Relaxed structures from a DFT study of In on As's site near the interface of HfO2 on In-terminated InAs(001)

They can include metastable forms and reference structures, such as a clean host or a free molecule. Learned potentials proposed many of the starting structures, and made any amorphous part.

A periodic cell (As79H4Hf84In97O190, charge +4), relaxed in HSE06:
454
Lattice="12.2171 12.2171 0 -12.2171 12.2171 0 -0.5656 0.4822 28.2393" pbc="T T T"
O -11.332 12.943 0.008
O 0.821 12.991 0.038
In -0.215 2.774 0.211
In -0.247 14.982 0.168
In 5.895 15.539 0.189
In -3.605 6.899 0.394
In -2.913 11.825 0.441
In 9.352 11.877 0.433
In -3.639 19.125 0.362
In 2.877 12.403 0.638
In -9.373 12.351 0.712
In 2.731 6.526 0.754
In 2.763 18.78 0.756
As -1.558 7.962 1.608
As 1.18 4.64 1.706
As -4.843 4.919 1.71
As 1.242 16.803 1.698
As -4.896 17.143 1.743
As -4.851 10.767 1.805
As 7.358 10.823 1.759
As -1.791 13.762 1.84
As 10.373 13.833 1.841
As -1.681 20.173 1.751
As -7.678 8.04 1.867
As 4.509 8.036 1.851
As 4.582 13.913 1.9
As 1.363 10.747 1.982
As -7.659 13.872 1.991
As 1.307 22.924 2.061
In -3.721 15.095 2.934
In -0.001 18.6 3.097
In 2.845 3.262 3.23
In -0.336 6.228 3.209
In -3.192 9.243 3.257
In 8.938 9.421 3.333
In 2.963 15.464 3.266
In 8.853 15.52 3.259
In -6.302 6.346 3.367
In 5.758 6.334 3.394
In -0.193 12.271 3.404
In 5.981 12.36 3.422
In 11.992 12.39 3.365
In -9.288 9.291 3.5
In 2.871 9.279 3.49
In -6.259 12.255 3.46
In -2.924 18.113 3.65
As 1.356 1.712 4.814
As -1.778 4.724 4.822
As 1.262 7.685 4.824
As 1.392 13.898 4.786
As 4.279 4.771 4.87
As -4.725 7.811 4.873
As 7.391 7.86 4.88
As -1.762 10.792 4.879
As 4.426 10.85 4.933
As 10.442 10.892 4.9
As 7.455 13.95 4.888
As 4.381 17.001 4.854
As 1.308 19.937 4.92
As -7.804 10.832 5.021
As -4.802 13.901 4.964
In -0.194 3.223 6.34
In -3.258 6.247 6.393
In 2.757 6.261 6.438
In -0.194 9.258 6.373
In -3.224 12.311 6.417
In -9.391 12.42 6.403
In 2.879 12.372 6.417
In 8.952 12.428 6.441
In -6.417 15.463 6.374
In 5.895 15.454 6.394
In 2.881 18.447 6.436
In -0.217 21.573 6.356
In -6.231 9.293 6.46
In 5.857 9.41 6.571
In 0.166 15.109 6.711
In -3.511 18.735 6.712
As -1.679 1.694 7.907
As -1.727 7.764 7.915
As 4.353 7.757 7.936
As 1.358 10.79 7.882
As -7.886 13.941 7.94
As 4.351 13.946 7.929
As 7.402 16.985 7.919
As 4.393 19.998 7.93
As 1.354 23.028 7.894
As 1.255 4.747 7.965
As -4.736 10.833 7.996
As 7.496 10.857 8.009
As -1.72 13.849 7.95
As -4.864 16.925 7.952
As 1.329 17.013 8.022
As -1.67 20.035 7.956
In -3.224 3.252 9.37
In -6.353 12.373 9.413
In 5.863 12.389 9.439
In -3.214 15.463 9.423
In -0.195 24.534 9.407
In 2.803 3.248 9.483
In -0.231 6.307 9.522
In 5.844 6.284 9.531
In -3.21 9.242 9.511
In 2.865 9.299 9.493
In -0.171 12.248 9.452
In 2.875 15.444 9.539
In 5.893 18.492 9.49
In 2.883 21.52 9.466
In -0.226 18.52 9.586
In -3.223 21.505 9.562
As -4.773 13.92 10.828
As 7.458 13.934 10.827
As -10.945 13.878 10.925
As 1.279 13.871 10.926
As -1.814 4.797 10.983
As 4.281 4.811 11.036
As -4.803 7.77 11.047
As -1.581 10.676 11.013
As -7.795 10.807 10.974
As 4.422 10.805 10.98
As -1.813 17.01 11.015
As 4.32 17.053 11.044
As -1.56 22.933 11.008
As 1.319 7.828 11.057
As -4.806 19.985 11.053
As 1.338 20.062 11.06
In -3.271 12.255 12.209
In 8.941 12.266 12.213
In -6.236 15.513 12.339
In 6 15.515 12.346
In -0.293 3.198 12.394
In -9.395 12.343 12.39
In 2.829 12.337 12.405
In -0.276 15.399 12.415
In -3.296 6.277 12.63
In -6.264 9.334 12.61
In 5.948 9.341 12.622
In 2.778 6.343 12.666
In -3.31 18.501 12.657
In 2.79 18.559 12.668
In -0.019 9.333 12.798
In -0.022 21.564 12.793
As -7.728 13.88 13.674
As -1.994 13.905 13.738
As 4.497 13.883 13.674
As 10.223 13.914 13.738
As -4.506 10.79 13.94
As 7.717 10.787 13.944
As 1.243 4.595 14.018
As 1.252 16.813 14.024
As -4.883 16.898 14.138
As 7.346 16.907 14.142
As -1.645 7.657 14.187
As -7.923 7.955 14.186
As 4.29 7.952 14.186
As -10.715 11.05 14.242
As 1.501 11.045 14.247
As -1.639 19.876 14.189
In -6.221 12.355 15.126
In 5.998 12.352 15.128
In -9.128 15.387 15.231
In 3.1 15.384 15.236
In -0.409 0.427 15.311
In -0.405 12.642 15.316
In -0.691 5.539 15.515
In -3.685 14.944 15.506
In 8.529 14.944 15.506
In -0.686 17.756 15.518
In -6.628 18.307 15.493
In 5.592 18.306 15.493
In -2.808 9.451 15.712
In -2.804 21.663 15.725
In -8.986 9.726 15.952
In 3.233 9.725 15.955
O -1.151 10.799 16.038
O -1.152 23.017 16.038
O -2.127 4.132 16.116
O 3.916 4.905 16.06
O -2.126 16.351 16.116
O 3.918 17.123 16.062
O -7.078 10.821 16.22
O 5.14 10.819 16.224
O -5.53 13.916 16.431
O 6.682 13.912 16.435
O -9.513 13.942 16.594
O 2.712 13.94 16.598
O -0.157 1.975 16.789
O -0.152 14.196 16.789
H -4.012 9.317 16.932
H 8.198 9.317 16.935
O -2.803 13.933 17.19
O 9.409 13.93 17.19
O 1.574 9.268 17.307
O 1.572 21.49 17.307
O 5.626 6.329 17.637
O -1.32 8.361 17.579
O 5.624 18.551 17.636
O -1.323 20.579 17.577
O -0.431 5.377 17.682
O -3.778 6.542 17.651
Hf -0.266 10.113 17.733
O -0.429 17.595 17.684
O -3.779 18.759 17.655
Hf -0.268 22.336 17.736
Hf -1.51 3.227 17.822
O -8.088 9.061 17.806
O 4.13 9.058 17.808
Hf -1.505 15.446 17.823
Hf -10.766 13.916 18.02
Hf 1.455 13.91 18.022
Hf 3.871 5.299 18.068
Hf 3.872 17.518 18.072
Hf -6.534 10.369 18.172
Hf 5.68 10.367 18.178
O -11.427 11.948 18.297
O 0.795 11.945 18.294
Hf -6.369 14.044 18.268
Hf 5.841 14.041 18.271
O -7.52 15.586 18.309
O 4.697 15.589 18.314
O 2.282 3.925 18.55
Hf -1.977 6.723 18.495
O -4.678 11.4 18.519
O 7.535 11.394 18.525
O -7.295 12.298 18.488
O 4.917 12.294 18.494
Hf -1.977 18.941 18.496
O -2.096 10.906 18.61
O 10.118 10.905 18.613
O 2.284 16.147 18.556
O 2.295 6.543 18.686
O 2.296 18.765 18.691
Hf -3.137 12.72 18.799
Hf 9.075 12.72 18.799
Hf -5.132 6.815 18.985
O -5.303 8.889 18.982
O 6.908 8.884 18.997
Hf -5.134 19.027 18.989
O -2.474 4.59 19.139
Hf 2.579 8.683 19.08
O -2.47 16.809 19.143
Hf 2.579 20.905 19.078
O 0.108 3.096 19.194
O 0.112 15.312 19.196
O -4.657 14.256 19.263
O 7.554 14.251 19.263
Hf 0.773 5.17 19.426
Hf 0.778 17.388 19.432
O -2.184 14.345 19.644
O 10.028 14.342 19.642
O 0.468 9.62 19.67
Hf -3.575 9.965 19.706
Hf 8.637 9.967 19.716
O -9.618 13.514 19.673
O 2.601 13.52 19.675
O 0.467 21.842 19.672
O -9.312 10.599 19.755
O 2.903 10.596 19.759
O -3.198 7.784 19.857
O -3.197 20 19.861
O 4.356 5.13 20.049
O -0.463 6.861 19.969
O -0.464 19.081 19.97
O -4.982 5.087 20.081
O -4.978 17.298 20.087
O 4.354 17.352 20.051
O -7.89 7.929 20.191
O 4.33 7.919 20.186
O -6.873 10.465 20.233
O 5.34 10.465 20.239
Hf -8.739 15.447 20.216
Hf 3.481 15.449 20.225
Hf -3.742 15.725 20.317
Hf 8.463 15.728 20.312
Hf -10.992 11.513 20.384
Hf 1.224 11.506 20.388
Hf -7.975 12.134 20.445
O -7.164 14.12 20.416
O 5.05 14.118 20.421
Hf 4.237 12.136 20.453
O -0.488 12.529 20.573
O 11.73 12.526 20.587
O -3.222 11.849 20.74
O 8.994 11.849 20.745
O 2.136 4.911 20.983
O 2.138 17.136 20.992
Hf -0.69 2.381 21.096
O 1.832 7.856 21.1
Hf -0.671 14.598 21.094
O 1.83 20.083 21.102
O -1.998 9.54 21.231
O -1.999 21.755 21.239
Hf -0.063 8.418 21.253
Hf -0.065 20.638 21.251
O -0.3 4.538 21.393
Hf 3.456 6.516 21.413
O -0.291 16.759 21.393
Hf 3.451 18.743 21.415
O -5.346 7.319 21.463
Hf -6.613 8.915 21.491
Hf 5.608 8.91 21.486
O -5.343 19.526 21.468
O -4.548 9.77 21.686
O 7.669 9.764 21.691
O 1.214 2.527 21.83
O -9.565 12.178 21.82
O 2.642 12.182 21.82
O 1.227 14.756 21.834
O -6.408 12.36 21.893
O 5.796 12.357 21.904
O -2.506 3.247 21.983
O -3.351 5.866 22.047
Hf -3.348 7.962 21.997
O -5.241 15.512 22.028
O -2.487 15.452 21.991
O 6.963 15.521 22.024
O -3.341 18.075 22.05
Hf -3.348 20.176 21.998
Hf -1.643 11.513 22.066
Hf 10.567 11.515 22.077
O 0.395 10.459 22.163
O 0.4 22.673 22.165
Hf -5.328 5.322 22.312
O -8.488 15.125 22.263
O 3.732 15.133 22.273
Hf -5.322 17.533 22.313
O -7.223 17.84 22.535
O 4.99 17.862 22.523
O -1.368 7.457 22.643
Hf -6.704 14.192 22.575
Hf 5.513 14.192 22.59
O -1.068 1.178 22.698
O -1.013 13.382 22.705
O -1.366 19.673 22.651
Hf -1.672 5.099 22.802
O -8.006 8.09 22.787
O 4.213 8.068 22.772
Hf -1.652 17.326 22.8
Hf 1.395 4.472 22.863
Hf 1.418 16.691 22.879
Hf -5.052 11.402 23.114
Hf 7.145 11.412 23.135
O -6.631 10.125 23.222
O 5.586 10.106 23.224
Hf -9.886 13.684 23.195
Hf 2.329 13.683 23.207
O 2.715 5.885 23.311
O 2.722 18.12 23.317
O 9.033 12.234 23.434
O -3.178 12.267 23.411
O 0.065 5.637 23.822
O 0.083 17.866 23.826
Hf -2.357 14.172 23.949
O -3.618 8.068 23.964
O -1.373 10.629 24.04
Hf 9.815 14.17 23.973
O -3.622 20.273 23.969
O -1.153 3.523 24.133
O -8.124 13.297 24.105
O -5.523 13.277 24.079
O 4.08 13.284 24.105
O 6.706 13.29 24.079
O -1.118 15.748 24.124
O -1.361 22.842 24.058
O 1.868 3.167 24.304
O -5.357 5.364 24.339
O -11.214 12.662 24.31
O 1.9 15.39 24.324
O -5.319 17.538 24.343
Hf 0.744 22.833 24.328
Hf 4.486 6.159 24.432
Hf 0.726 10.61 24.356
O 1.039 12.659 24.367
Hf 4.51 18.4 24.427
Hf 4.256 9.259 24.538
Hf -7.943 9.291 24.552
O -2.4 5.751 24.68
O 0.379 8.609 24.696
O -9.45 10.648 24.735
O 2.744 10.589 24.704
O -2.387 17.959 24.69
O 0.387 20.835 24.704
Hf -1.632 7.845 24.781
Hf -1.628 20.067 24.79
O -4.46 10.541 24.934
O -3.802 15.225 24.92
O 8.376 15.244 24.905
O 5.749 7.812 25.045
O 7.737 10.537 24.953
O -6.469 7.856 25.067
O 3.178 7.663 25.264
O 3.183 19.915 25.273
O 4.128 16.807 25.442
O -1.59 13.174 25.52
O 10.624 13.164 25.517
O -8.095 16.781 25.457
Hf -2.61 11.201 25.626
Hf 9.593 11.2 25.628
Hf -0.66 4.839 25.705
Hf -4.729 8.592 25.706
Hf 7.469 8.592 25.68
Hf -0.619 17.052 25.698
Hf -3.989 4.885 25.861
Hf -5.16 14.023 25.902
Hf -3.97 17.104 25.856
O -2.53 9.14 26.026
O 5.037 10.433 26.045
Hf 3.906 12.244 25.979
Hf -8.311 12.288 25.973
Hf 7.004 14.027 25.953
O -2.548 21.35 26.025
Hf 1.33 7.402 26.096
O -7.161 10.508 26.052
Hf 1.341 19.62 26.094
O 1.346 5.373 26.175
O -0.699 6.848 26.235
Hf -11.878 13.259 26.242
O 1.378 17.591 26.178
O -0.686 19.061 26.236
Hf 2.482 3.702 26.252
O 0.234 11.128 26.32
Hf 0.325 13.228 26.282
Hf 2.535 15.914 26.284
O 0.293 23.372 26.298
O -9.796 13.668 26.463
O 0.255 3.148 26.562
O -4.143 6.764 26.619
O 2.423 13.653 26.56
O 0.287 15.368 26.556
O -4.136 18.972 26.622
O -4.016 12.674 26.663
O 8.229 12.693 26.661
O 5.285 13.449 26.677
O -6.959 13.645 26.725
O -2.188 4.352 26.974
O -5.292 15.832 26.984
O 6.886 15.855 26.961
O -2.155 16.561 26.983
H 2.887 6.702 27.419
H 2.888 18.932 27.419
O 6.908 8.905 27.649
O -5.295 8.926 27.655
O -2.12 11.163 27.654
O -2.095 23.348 27.666
O 1 8.459 27.758
O 0.989 20.689 27.763
O 3.52 11.488 27.862
O -8.677 11.554 27.863
O -8.909 16.156 27.991
O 3.365 16.293 27.999
In -7.03 15.436 28.122
In -0.257 22.386 28.108
In -0.385 10.041 28.167
In -7.024 10.135 28.193
In 5.174 10.121 28.19

A periodic cell (As79H4Hf84In97O190, charge +3, net moment 1 μB), relaxed in HSE06:
454
Lattice="12.2171 12.2171 0 -12.2171 12.2171 0 -0.5656 0.4822 28.2393" pbc="T T T"
O -11.31 12.973 0.029
O 0.84 12.994 0.048
In -0.187 2.771 0.227
In -0.206 15.008 0.195
In 5.903 15.536 0.204
In -3.6 6.899 0.395
In -2.904 11.802 0.437
In 9.334 11.906 0.425
In -3.471 19.214 0.355
In -9.348 12.359 0.728
In 2.887 12.4 0.653
In 2.77 18.766 0.743
In 2.758 6.529 0.758
As -1.552 7.959 1.61
As -1.512 20.326 1.631
As 1.202 4.646 1.71
As -4.834 4.921 1.716
As 1.247 16.827 1.694
As -4.848 10.758 1.806
As 7.371 10.828 1.764
As -1.783 13.734 1.815
As 10.386 13.839 1.847
As -7.684 8.037 1.867
As 4.547 8.019 1.852
As 4.585 13.915 1.912
As -4.624 17.245 1.914
As 1.377 10.736 1.992
As -7.627 13.876 2.015
As 1.33 22.942 2.043
In -3.815 14.937 2.864
In -0.167 18.537 3.096
In 2.873 3.285 3.245
In -0.319 6.231 3.214
In 2.948 15.477 3.249
In -3.19 9.235 3.262
In 9.012 9.391 3.271
In 8.865 15.518 3.261
In -6.308 6.345 3.365
In 5.864 6.385 3.436
In -0.19 12.26 3.406
In 5.987 12.354 3.426
In 12.012 12.382 3.369
In 2.908 9.273 3.488
In -6.268 12.215 3.483
In 2.898 21.49 3.499
In -2.775 17.787 3.935
As 1.375 1.722 4.811
As -1.766 4.727 4.824
As 1.285 7.686 4.823
As 1.38 13.909 4.781
As 4.328 4.799 4.857
As -4.726 7.807 4.876
As 7.467 7.912 4.894
As -1.757 10.781 4.883
As 4.433 10.856 4.945
As 10.46 10.883 4.891
As 7.464 13.95 4.889
As 4.375 17.001 4.852
As 1.277 19.898 4.858
As -7.824 10.804 5.026
As -4.823 13.867 4.988
In -0.177 3.225 6.34
In -0.214 21.522 6.336
In -3.252 6.247 6.393
In 2.791 6.265 6.436
In -0.179 9.253 6.372
In -3.217 12.297 6.425
In -9.396 12.409 6.406
In 2.876 12.381 6.406
In 8.969 12.416 6.43
In -6.414 15.476 6.394
In 5.896 15.456 6.384
In 2.854 18.466 6.404
In -6.235 9.285 6.466
In 5.925 9.396 6.527
In -3.436 18.568 6.619
In 0.152 15.126 6.705
As -1.671 1.696 7.9
As -1.72 7.764 7.915
As 4.374 7.784 7.921
As 1.356 10.802 7.881
As -7.892 13.935 7.939
As 4.348 13.953 7.925
As 7.404 16.985 7.915
As -1.712 20.011 7.93
As 4.382 19.989 7.925
As 1.34 23.011 7.88
As 1.273 4.755 7.96
As -4.738 10.826 8.002
As 7.499 10.874 8.011
As -1.732 13.86 7.952
As -4.905 16.94 7.996
As 1.324 17.024 8.016
In -3.219 3.25 9.362
In -0.178 12.259 9.446
In -6.356 12.373 9.414
In 5.865 12.396 9.431
In -3.241 15.471 9.423
In -0.196 24.523 9.399
In 2.804 3.245 9.484
In -0.219 6.308 9.518
In 5.822 6.302 9.542
In -3.208 9.239 9.511
In 2.875 9.306 9.477
In 2.868 15.454 9.527
In 5.887 18.49 9.482
In -3.223 21.494 9.534
In 2.875 21.52 9.457
In -0.247 18.541 9.562
As -4.778 13.914 10.837
As 7.458 13.941 10.825
As -10.949 13.872 10.921
As 1.277 13.878 10.923
As -1.809 4.798 10.977
As 4.269 4.814 11.046
As -4.805 7.765 11.044
As -1.581 10.68 11.011
As -7.8 10.803 10.972
As 4.423 10.812 10.977
As -1.816 17.014 11.006
As 4.317 17.054 11.043
As -1.568 22.926 10.999
As 1.327 7.835 11.052
As -4.808 19.992 11.053
As 1.331 20.06 11.053
In -3.272 12.253 12.211
In 8.944 12.268 12.202
In -6.242 15.516 12.338
In 6 15.519 12.343
In -0.293 3.196 12.391
In -9.397 12.342 12.388
In 2.827 12.341 12.398
In -0.283 15.406 12.408
In -3.294 6.275 12.624
In -6.268 9.331 12.604
In 5.947 9.343 12.617
In -3.311 18.502 12.648
In 2.772 6.344 12.67
In 2.783 18.561 12.661
In -0.016 9.334 12.79
In -0.027 21.566 12.782
As -7.733 13.881 13.675
As -1.994 13.906 13.739
As 4.493 13.887 13.672
As 10.223 13.912 13.737
As -4.512 10.789 13.94
As 7.711 10.8 13.938
As 1.237 4.595 14.021
As 1.244 16.818 14.023
As -4.884 16.9 14.137
As 7.346 16.908 14.142
As -1.645 7.658 14.184
As -7.927 7.955 14.184
As 4.289 7.953 14.187
As -10.718 11.047 14.241
As 1.502 11.046 14.244
As -1.645 19.881 14.187
In -6.225 12.357 15.126
In 5.991 12.356 15.128
In -9.133 15.387 15.233
In 3.092 15.387 15.231
In -0.408 0.426 15.309
In -0.403 12.642 15.313
In -0.695 5.539 15.515
In -3.687 14.945 15.505
In 8.528 14.942 15.505
In -0.693 17.762 15.519
In -6.63 18.307 15.493
In 5.589 18.306 15.49
In -2.811 9.456 15.704
In -2.818 21.679 15.704
In -8.989 9.727 15.951
In 3.233 9.725 15.954
O -1.152 10.8 16.037
O -1.157 23.018 16.041
O -2.13 4.131 16.118
O 3.914 4.905 16.062
O -2.129 16.353 16.118
O 3.915 17.123 16.061
O -7.079 10.822 16.221
O 5.14 10.82 16.226
O -5.533 13.916 16.434
O 6.68 13.913 16.437
O -9.516 13.942 16.597
O 2.703 13.942 16.594
O -0.159 1.973 16.791
O -0.158 14.195 16.792
H -3.999 9.322 16.939
H 8.206 9.314 16.935
O -2.808 13.937 17.193
O 9.407 13.929 17.191
O 1.574 9.27 17.307
O 1.569 21.49 17.309
O 5.626 6.328 17.639
O -3.778 6.542 17.65
O -1.316 8.36 17.581
O 5.622 18.55 17.634
O -1.319 20.576 17.587
O -0.432 5.377 17.683
Hf -0.267 10.113 17.732
O -0.433 17.596 17.686
O -3.78 18.757 17.661
Hf -0.274 22.333 17.737
Hf -1.511 3.226 17.823
O -8.091 9.064 17.806
O 4.13 9.057 17.809
Hf -1.509 15.448 17.825
Hf -10.769 13.912 18.024
Hf 1.451 13.912 18.021
Hf 3.87 5.3 18.07
Hf 3.869 17.517 18.07
Hf -6.537 10.371 18.172
Hf 5.68 10.367 18.179
O -11.428 11.947 18.302
O 0.794 11.945 18.293
Hf -6.37 14.045 18.27
Hf 5.839 14.042 18.272
O -7.52 15.587 18.311
O 4.694 15.587 18.311
Hf -1.977 6.723 18.494
O -4.68 11.402 18.521
O 7.535 11.393 18.527
O -7.298 12.299 18.49
O 4.916 12.293 18.493
Hf -1.978 18.942 18.502
O 2.282 3.927 18.552
O -2.096 10.909 18.61
O 10.117 10.905 18.617
O 2.28 16.147 18.554
O 2.294 6.544 18.685
O 2.294 18.765 18.691
Hf -3.139 12.722 18.802
Hf 9.074 12.718 18.802
Hf -5.134 6.814 18.982
O -5.306 8.89 18.981
O 6.908 8.883 18.999
Hf -5.136 19.026 18.994
O -2.474 4.59 19.139
Hf 2.579 8.682 19.08
O -2.472 16.809 19.148
Hf 2.575 20.905 19.078
O 0.107 3.095 19.195
O 0.109 15.313 19.197
O -4.659 14.257 19.267
O 7.552 14.25 19.264
Hf 0.773 5.169 19.427
Hf 0.774 17.389 19.433
O -2.186 14.346 19.647
O 10.027 14.342 19.642
O 0.468 9.619 19.669
Hf -3.576 9.966 19.704
Hf 8.637 9.966 19.72
O -9.615 13.52 19.675
O 2.599 13.519 19.672
O 0.464 21.84 19.674
O -9.315 10.6 19.756
O 2.902 10.596 19.758
O -3.199 7.786 19.853
O -3.2 19.999 19.867
O -0.463 6.861 19.969
O 4.351 17.35 20.047
O -0.465 19.079 19.977
O -4.983 5.087 20.076
O 4.356 5.132 20.051
O -4.979 17.3 20.094
O -7.89 7.928 20.186
O 4.331 7.918 20.188
O -6.877 10.466 20.233
O 5.338 10.464 20.239
Hf -8.739 15.448 20.218
Hf 3.476 15.449 20.224
Hf -3.746 15.727 20.322
Hf 8.462 15.729 20.312
Hf -10.997 11.506 20.392
Hf 1.222 11.506 20.388
Hf -7.98 12.136 20.447
O -7.164 14.121 20.418
O 5.047 14.118 20.419
Hf 4.235 12.135 20.452
O -0.489 12.529 20.574
O 11.73 12.527 20.59
O -3.223 11.848 20.742
O 8.994 11.849 20.747
O 2.136 4.911 20.985
O 2.136 17.135 20.989
Hf -0.691 2.382 21.098
O 1.833 7.855 21.1
Hf -0.674 14.6 21.097
O 1.83 20.084 21.102
O -1.998 9.54 21.229
O -2 21.755 21.243
Hf -0.062 8.42 21.254
Hf -0.065 20.64 21.26
O -0.299 4.539 21.391
Hf 3.459 6.516 21.417
O -0.293 16.758 21.396
Hf 3.45 18.742 21.411
O -5.345 7.318 21.459
Hf -6.613 8.914 21.486
Hf 5.608 8.91 21.49
O -5.344 19.526 21.48
O -4.549 9.77 21.682
O 7.668 9.765 21.693
O 1.21 2.526 21.836
O -9.57 12.178 21.821
O 2.64 12.183 21.818
O 1.227 14.754 21.832
O -6.411 12.36 21.894
O 5.793 12.356 21.901
O -2.506 3.25 21.98
O -3.35 5.866 22.042
Hf -3.348 7.962 21.995
O -5.244 15.513 22.035
O -2.489 15.453 21.995
O 6.961 15.522 22.02
Hf -3.348 20.177 22.006
Hf -1.642 11.513 22.067
Hf 10.567 11.516 22.082
O -3.341 18.076 22.054
O 0.395 10.458 22.162
O 0.398 22.672 22.169
Hf -5.327 5.323 22.313
O -8.492 15.124 22.264
O 3.729 15.135 22.27
Hf -5.319 17.533 22.331
O -7.223 17.838 22.542
O 4.99 17.862 22.515
O -1.368 7.457 22.64
Hf -6.708 14.191 22.578
Hf 5.509 14.192 22.585
O -1.071 1.18 22.699
O -1.015 13.383 22.706
O -1.367 19.672 22.656
Hf -1.671 5.102 22.8
O -8.005 8.089 22.779
O 4.213 8.067 22.774
Hf -1.653 17.326 22.807
Hf 1.394 4.472 22.863
Hf 1.418 16.69 22.879
Hf -5.052 11.401 23.11
Hf 7.143 11.415 23.139
O -6.631 10.124 23.218
O 5.583 10.107 23.226
Hf -9.893 13.68 23.203
Hf 2.326 13.682 23.21
O 2.713 5.885 23.312
O 2.722 18.119 23.31
O 9.03 12.238 23.435
O -3.177 12.265 23.412
O 0.066 5.638 23.822
O 0.084 17.864 23.828
O -3.62 8.067 23.959
O -1.37 10.627 24.039
Hf -2.354 14.171 23.956
Hf 9.817 14.173 23.978
O -3.619 20.276 23.975
O -1.152 3.526 24.128
O -8.125 13.295 24.102
O -5.519 13.278 24.077
O 4.079 13.283 24.1
O 6.703 13.295 24.071
O -1.117 15.746 24.127
O -1.362 22.848 24.06
O 1.873 3.169 24.303
O -5.362 5.368 24.336
O -11.217 12.66 24.325
O 1.898 15.389 24.32
Hf 4.48 6.157 24.439
Hf 0.728 10.611 24.363
O 1.035 12.659 24.367
O -5.315 17.535 24.357
Hf 4.512 18.398 24.421
Hf 0.734 22.831 24.352
Hf -7.944 9.288 24.548
Hf 4.257 9.258 24.543
O -2.401 5.753 24.675
O 0.379 8.608 24.7
O 2.746 10.59 24.703
O -9.449 10.65 24.741
O -2.387 17.957 24.695
O 0.385 20.831 24.702
Hf -1.633 7.842 24.78
Hf -1.629 20.068 24.799
O -4.461 10.539 24.928
O -3.796 15.226 24.933
O 8.372 15.253 24.893
O 7.732 10.538 24.95
O 5.745 7.809 25.052
O -6.47 7.855 25.063
O 3.172 7.663 25.263
O 3.183 19.914 25.256
O 4.126 16.801 25.427
O -1.586 13.168 25.521
O 10.628 13.171 25.517
O -8.105 16.778 25.459
Hf -2.61 11.196 25.622
Hf 9.587 11.213 25.63
Hf -0.664 4.836 25.707
Hf -4.73 8.592 25.705
Hf 7.463 8.594 25.688
Hf -0.619 17.05 25.704
Hf -3.986 4.887 25.866
Hf -5.151 14.018 25.901
Hf 6.992 14.043 25.942
Hf -3.963 17.107 25.881
O -2.535 9.136 26.019
O 5.037 10.428 26.05
Hf 3.905 12.242 25.984
Hf -8.319 12.271 25.97
O -2.544 21.358 26.033
Hf 1.328 7.398 26.102
O -7.163 10.496 26.053
Hf 1.347 19.617 26.095
O 1.341 5.369 26.182
O -0.702 6.847 26.236
O 1.377 17.585 26.182
O -0.685 19.06 26.24
Hf 2.471 3.694 26.253
O 0.246 11.125 26.324
Hf -11.883 13.235 26.27
Hf 0.329 13.229 26.293
Hf 2.539 15.911 26.283
O 0.281 23.355 26.318
O -9.799 13.658 26.462
O 2.423 13.653 26.549
O 0.25 3.142 26.556
O -4.142 6.767 26.616
O 8.215 12.713 26.643
O 0.285 15.363 26.554
O -4.125 18.978 26.633
O -4.014 12.662 26.659
O 5.28 13.455 26.672
O -6.955 13.633 26.71
O -2.195 4.356 26.968
O -5.294 15.821 27.001
O 6.886 15.864 26.96
O -2.154 16.567 26.99
H 2.891 6.692 27.415
H 2.909 18.943 27.401
O 6.942 8.921 27.649
O -2.109 11.15 27.645
O 10.117 11.196 27.642
O -5.289 8.927 27.653
O 1.009 8.454 27.763
O 1.012 20.686 27.751
O 3.525 11.492 27.863
O -8.657 11.565 27.869
O -8.902 16.133 27.989
O 3.381 16.288 27.988
In -7.039 15.377 28.105
In -0.328 22.324 28.144
In -0.371 10.041 28.176
In -7.029 10.12 28.2
In 5.196 10.125 28.2
